First-principles data

| Crystal | System | Functional | Remark | Result |
|---|---|---|---|---|
| oxygen vacancy (V_O) close to the interface between amorphous HfO2 and amorphous InGa3Zn2O8 | a-HfO2 side, 0.1 Å from interface 2, local coordination 2 Hf + 1 In + 1 Zn | HISS | one site in one model; one charge is only metastable; the defect moves or rebonds away from this site; not converged with the cell's size; a lower structure may be missing; the same calculation in HSE06 missed its lab check | E_t − E_v (+2/+1), a-InGa3Zn2O8 5.04 eV; E_t − E_v (+2/0), a-InGa3Zn2O8 4.14 eV |
| an O vacancy with added H near the interface of amorphous Al2O3 on amorphous InGa3Zn2O8 | 4.9 Å into the amorphous InGa3Zn2O8 from interface 1 | HSE | one site in one model; a metastable level; the glass itself may hold the carrier; the passivant doesn't stay bonded at the defect; this method missed its lab check | E_t − E_v (+2/+1), a-InGa3Zn2O8 2.36 eV |